First-principles data

YWC2(001) surface (#62) / DFT-r2SCAN / specific surface energy: 1.84 J m⁻²